Simulation summary

Within PBEsol, antipolar orthorhombic (Pbca) Hf0.5Zr0.5O2 with Mg on 3.12% of the cation sites and compensating vacancies on 1.56% of the O sites (clamped to the polar phase's (001) plane at -3% biaxial strain, in its own lowest orientation, one quasi-random Zr16Hf15MgO63 cell) (remark: not checked against measurements) is found to have an energy above the polar Pca2_1 film of -80.8 meV per formula unit.

t-phase ZrO2 (P42/nmc) with 6.25% Al (cation-site basis) and 1.56% compensating O vacancies (O-site basis) (epitaxial constraint: polar phase (001), biaxial strain -1%, orientation of lowest energy for this phase, 1 SQS, Zr30Al2O63) was studied in r2SCAN (remark: the same calculation in r2SCAN+rVV10 missed its lab check), where its energy above the polar Pca2_1 film equals -0.7 meV per formula unit.

Ce-doped antipolar orthorhombic Pbca HfO2 with 6.25% of the cation sites occupied by Ce (epitaxial constraint: polar phase (001), biaxial strain -1%, orientation of lowest energy for this phase, 1 SQS, Hf30Ce2O64) was studied in r²SCAN+rVV10 (remark: not checked against measurements), where its energy above the polar Pca2_1 film equals -20.4 meV per formula unit.

Within r²SCAN+rVV10, t-phase Hf0.5Zr0.5O2 (P42/nmc) with 6.25% Y (cation-site basis) and 1.56% compensating O vacancies (O-site basis) (epitaxial constraint: polar phase (111), biaxial strain +3%, orientation of lowest energy for this phase, 1 SQS, Hf15Zr15Y2O63) (remark: this method missed its lab check; the tetragonal cell is distorted, and is tetragonal only on average) is found to have an energy above the polar Pca2_1 film of -12.4 meV per formula unit.

Within PBEsol, antipolar orthorhombic (Pbca) HfO2 (clamped to the polar phase's (001) plane at -1% biaxial strain, in its own lowest orientation) (remark: not checked against measurements) is found to have an energy above the polar Pca2_1 film of -22.3 meV per formula unit.

vacancy-compensated La-doped Hf0.5Zr0.5O2 in the antipolar Pbca structure, 6.25% La on cation sites, 1.56% V_O on O sites (epitaxial constraint: polar phase (111), biaxial strain -1%, orientation of lowest energy for this phase, 1 SQS, Hf15Zr15La2O63) was studied in HSE06 on r²SCAN+rVV10 geometries (remark: not checked against measurements), where its energy above the polar Pca2_1 film equals -2.2 meV per formula unit.

Within r2SCAN, vacancy-compensated Mg-doped ZrO2 in the antipolar Pbca structure, 3.12% Mg on cation sites, 1.56% V_O on O sites (epitaxial constraint: polar phase (111), biaxial strain -2%, orientation of lowest energy for this phase, 1 SQS, Zr31MgO63) (remark: not checked against measurements) is found to have an energy above the polar Pca2_1 film of -14.2 meV per formula unit.

Within PBEsol, P21/c HfO2 with 3.12% of the cations replaced by Ca, charge-balanced by O vacancies at 1.56% site concentration (epitaxial constraint: polar phase (001), biaxial strain -2%, orientation of lowest energy for this phase, 1 SQS, Hf31CaO63) (remark: not checked against measurements) is found to have an energy above the polar Pca2_1 film of -41.6 meV per formula unit.

Within HSE06 on r²SCAN+rVV10 geometries, antipolar orthorhombic (Pbca) ZrO2 with Y on 6.25% of the cation sites and compensating vacancies on 1.56% of the O sites (clamped to the polar phase's (111) plane at +2% biaxial strain, in its own lowest orientation, one quasi-random Zr30Y2O63 cell) (remark: not checked against measurements) is found to have an energy above the polar Pca2_1 film of 3.8 meV per formula unit.

Within r2SCAN, polar Pca2₁ Hf0.5Zr0.5O2 containing Sc on 6.25% of cation sites together with compensating O-site vacancies on 1.56% of O sites (epitaxial constraint: polar phase (001), biaxial strain +1%, orientation of lowest energy for this phase, 1 SQS, Hf15Zr15Sc2O63) (remark: not checked against measurements) is found to have an energy above the polar Pca2_1 film of -5.5 meV per formula unit.

Within HSE06 on r²SCAN+rVV10 geometries, P21/c ZrO2 with 6.25% of the cations replaced by Sc, charge-balanced by O vacancies at 1.56% site concentration (epitaxial constraint: polar phase (111), biaxial strain +1%, orientation of lowest energy for this phase, 1 SQS, Zr30Sc2O63) (remark: not checked against measurements) is found to have an energy above the polar Pca2_1 film of 25.9 meV per formula unit.

Within PBEsol, P21/c ZrO2 with 3.12% of the cations replaced by Sr, charge-balanced by O vacancies at 1.56% site concentration (epitaxial constraint: polar phase (001), biaxial strain -3%, orientation of lowest energy for this phase, 1 SQS, Zr31SrO63) (remark: not checked against measurements) is found to have an energy above the polar Pca2_1 film of -26.9 meV per formula unit.

Within r2SCAN, Ce-doped polar orthorhombic ZrO2 (Pca2₁) with Ce on 6.25% of cation sites (epitaxial constraint: polar phase (001), biaxial strain -2%, orientation of lowest energy for this phase, 1 SQS, Zr30Ce2O64) (remark: not checked against measurements) is found to have an energy above the polar Pca2_1 film of -22.3 meV per formula unit.

Within HSE06 on r²SCAN+rVV10 geometries, Ge-doped monoclinic ZrO2 (P21/c) with 6.25% of cation sites substituted (epitaxial constraint: polar phase (001), biaxial strain -3%, orientation of lowest energy for this phase, 1 SQS, Zr30Ge2O64) (remark: not checked against measurements) is found to have an energy above the polar Pca2_1 film of -62.2 meV per formula unit.

polar Pca2₁ Hf0.5Zr0.5O2 containing Ca on 3.12% of cation sites together with compensating O-site vacancies on 1.56% of O sites (epitaxial constraint: polar phase (111), biaxial strain 0%, orientation of lowest energy for this phase, 1 SQS, Zr16Hf15CaO63) was studied in HSE06 on r²SCAN+rVV10 geometries (remark: not checked against measurements), where its energy above the polar Pca2_1 film equals 0.0 meV per formula unit.

Within r²SCAN+rVV10, vacancy-compensated Gd-doped ZrO2 in the antipolar Pbca structure, 6.25% Gd on cation sites, 1.56% V_O on O sites (epitaxial constraint: polar phase (111), biaxial strain -1%, orientation of lowest energy for this phase, 1 SQS, Zr30Gd2O63) (remark: not checked against measurements) is found to have an energy above the polar Pca2_1 film of -7.7 meV per formula unit.

Within HSE06 on r²SCAN+rVV10 geometries, m-phase Hf0.5Zr0.5O2 with P21/c symmetry (epitaxial constraint: polar phase (111), biaxial strain 0%, orientation of lowest energy for this phase, 1 SQS, Hf16Zr16O64) (remark: not checked against measurements; the monoclinic phase is strongly distorted) is found to have an energy above the polar Pca2_1 film of 13.2 meV per formula unit.

monoclinic (P21/c) Hf0.5Zr0.5O2 with Ga on 6.25% of the cation sites and compensating vacancies on 1.56% of the O sites (clamped to the polar phase's (001) plane at +1% biaxial strain, in its own lowest orientation, one quasi-random Hf15Zr15Ga2O63 cell) was studied in r²SCAN+rVV10 (remark: not checked against measurements), where its energy above the polar Pca2_1 film equals -32.7 meV per formula unit.

Within PBEsol, m-phase ZrO2 with P21/c symmetry (in-plane cell vectors of the polar phase's (001) plane scaled by -1% biaxial strain, own orientation of lowest energy) (remark: not checked against measurements) is found to have an energy above the polar Pca2_1 film of -44.3 meV per formula unit.

Within r²SCAN+rVV10, Ce-doped antipolar orthorhombic Pbca Hf0.5Zr0.5O2 with 6.25% of the cation sites occupied by Ce (epitaxial constraint: polar phase (111), biaxial strain +3%, orientation of lowest energy for this phase, 1 SQS, Hf15Zr15Ce2O64) (remark: not checked against measurements) is found to have an energy above the polar Pca2_1 film of -1.6 meV per formula unit.

Si-doped antipolar orthorhombic Pbca HfO2 with 6.25% of the cation sites occupied by Si (epitaxial constraint: polar phase (111), biaxial strain +1%, orientation of lowest energy for this phase, 1 SQS, Hf30Si2O64) was studied in PBEsol (remark: not checked against measurements), where its energy above the polar Pca2_1 film equals 28.1 meV per formula unit.

Within HSE06 on r²SCAN+rVV10 geometries, Ti-doped polar orthorhombic ZrO2 (Pca2₁) with Ti on 6.25% of cation sites (epitaxial constraint: polar phase (111), biaxial strain +1%, orientation of lowest energy for this phase, 1 SQS, Zr30Ti2O64) (remark: not checked against measurements) is found to have an energy above the polar Pca2_1 film of 0.0 meV per formula unit.

Within r2SCAN, Ge-doped antipolar orthorhombic Pbca Hf0.5Zr0.5O2 with 6.25% of the cation sites occupied by Ge (epitaxial constraint: polar phase (001), biaxial strain 0%, orientation of lowest energy for this phase, 1 SQS, Hf15Zr15Ge2O64) (remark: not checked against measurements) is found to have an energy above the polar Pca2_1 film of 27.0 meV per formula unit.

Within LDA, vacancy-compensated Gd-doped Hf0.5Zr0.5O2 in the antipolar Pbca structure, 6.25% Gd on cation sites, 1.56% V_O on O sites (epitaxial constraint: polar phase (111), biaxial strain +3%, orientation of lowest energy for this phase, 1 SQS, Hf15Zr15Gd2O63) (remark: not checked against measurements) is found to have an energy above the polar Pca2_1 film of -13.0 meV per formula unit.

Within r²SCAN+rVV10, tetragonal (P42/nmc) Hf0.5Zr0.5O2 with Ti on 6.25% of the cation sites (clamped to the polar phase's (111) plane at -2% biaxial strain, in its own lowest orientation, one quasi-random Hf15Zr15Ti2O64 cell) (remark: this method missed its lab check; the tetragonal cell is distorted, and is tetragonal only on average) is found to have an energy above the polar Pca2_1 film of 4.7 meV per formula unit.

polar Pca2₁ HfO2 containing Ba on 3.12% of cation sites together with compensating O-site vacancies on 1.56% of O sites (epitaxial constraint: polar phase (111), biaxial strain +1%, orientation of lowest energy for this phase, 1 SQS, Hf31BaO63) was studied in r²SCAN+rVV10 (remark: not checked against measurements), where its energy above the polar Pca2_1 film equals 0.0 meV per formula unit.

Within r2SCAN, polar Pca2₁ HfO2 containing Sr on 3.12% of cation sites together with compensating O-site vacancies on 1.56% of O sites (epitaxial constraint: polar phase (001), biaxial strain 0%, orientation of lowest energy for this phase, 1 SQS, Hf31SrO63) (remark: not checked against measurements) is found to have an energy above the polar Pca2_1 film of 0.0 meV per formula unit.

Within HSE06 on r²SCAN+rVV10 geometries, vacancy-compensated Mg-doped HfO2 in the antipolar Pbca structure, 3.12% Mg on cation sites, 1.56% V_O on O sites (epitaxial constraint: polar phase (111), biaxial strain -2%, orientation of lowest energy for this phase, 1 SQS, Hf31MgO63) (remark: not checked against measurements) is found to have an energy above the polar Pca2_1 film of -18.4 meV per formula unit.

Within LDA, polar orthorhombic (Pca21) HfO2 with Al on 6.25% of the cation sites and compensating vacancies on 1.56% of the O sites (clamped to the polar phase's (111) plane at -1% biaxial strain, in its own lowest orientation, one quasi-random Hf30Al2O63 cell) (remark: not checked against measurements) is found to have an energy above the polar Pca2_1 film of 0.0 meV per formula unit.

Within PBEsol, P21/c ZrO2 with 3.12% of the cations replaced by Ba, charge-balanced by O vacancies at 1.56% site concentration (epitaxial constraint: polar phase (001), biaxial strain +1%, orientation of lowest energy for this phase, 1 SQS, Zr31BaO63) (remark: not checked against measurements) is found to have an energy above the polar Pca2_1 film of -37.0 meV per formula unit.

Within r²SCAN+rVV10, Ti-doped polar orthorhombic HfO2 (Pca2₁) with Ti on 6.25% of cation sites (epitaxial constraint: polar phase (111), biaxial strain +1%, orientation of lowest energy for this phase, 1 SQS, Hf30Ti2O64) (remark: not checked against measurements) is found to have an energy above the polar Pca2_1 film of 0.0 meV per formula unit.